| formula | symmetry | case | theory | result |
|---|---|---|---|---|
| rhombohedral Sn5S2Se2Te | R3m, rhombohedral | in the unit cell of Ge5S2Se2Te | r²SCAN | lowest optical phonon at the zone centre (negative if imaginary) 46.56 cm⁻¹ |
| orthorhombic InGa3Al2Sb6 | Pmm2, orthorhombic | - | TASK | hole mass (harmonic mean over directions) 0.145 m_e |
| trigonal Ti5W4 | P-3m1, trigonal | in the unit cell of V5W4 | PBEsol | resistivity from phonons at 300 K (in the basal plane) 59.24 μΩ cm; resistivity from phonons at 300 K (along c) 40.16 μΩ cm; electron-phonon coupling constant λ 1.259; electrons' mean free path at 300 K 1.704 nm |
| hexagonal La2Ni3Ge | P-6m2, hexagonal | +1% (0001) biaxial strain, out-of-plane dimension fixed | PBEsol | lowest optical phonon at the zone centre (negative if imaginary) 74.79 cm⁻¹ |
| tetragonal ordered BaGa0.5Al3.5 | P-4m2, tetragonal | - | LDA | formation energy -0.3 eV per atom |
| BaCaIn2AsP | C2/m | - | evGW0@r2SCAN | theoretical smallest direct gap 0.646 eV |
| tetragonal ordered Ga0.4Al0.6Sb | I-4m2, tetragonal | - | PBEsol+D3(BJ) | volume 29 Å³ per atom |
| orthorhombic Rb2Li2MgZnSe4 | C222, orthorhombic | - | DD-RSH-CAM | theoretical band gap 4.1 eV |
| IrPdCuGa | F-43m | +2% biaxial strain in the (001) plane, other dimensions held | SOGGA | lowest optical phonon at the zone centre (negative if imaginary) 133.4 cm⁻¹ |
| tetragonal Cu2AlGaSe4 | I-4, tetragonal | - | LDA | lowest optical phonon at the zone centre (negative if imaginary) 66.91 cm⁻¹ |
| monoclinic La3P2S | C2/m, monoclinic | - | AM05 | theoretical band gap 0.0 eV |
| tetragonal TaVTi4Ga2 | I4/mmm, tetragonal | under biaxial strain of -1% in the (001) plane | PBEsol | lowest optical phonon at the zone centre (negative if imaginary) 82.82 cm⁻¹ |